Crystal; Case; Theory; Remark; Reaction energy per added molecule (from 0 to 0.7 per nm²) [eV]; Reaction energy per added molecule (from 0.7 to 1.3 per nm²) [eV]; Reaction energy per added molecule (from 1.3 to 2 per nm²) [eV]; Reaction energy per added molecule (from 2 to 2.7 per nm²) [eV]
bare Cu(111); inhibitor layer of chlorotrimethylsilane (bound by SiMe3Cl → SiC3H9* + Cl*), 1.48 nm² cell; RPBE//r2SCAN+rVV10; "r2SCAN+rVV10 missed its lab check on layers' densities and losses; this layer may not form"; 0.78; 0.89; 0.95; 3.82